Computed values

gaseous CoCl2(thf), name: dichloro(tetrahydrofuran)cobalt by ωB97X-D3(BJ) → zero-point energy EZP 3.322 eV